At the r²SCAN level, a neutral O vacancy (V_O) in orthorhombic CdLi2O4Si (#62) shows a change of the net moment by a vacancy of 0.00 μB.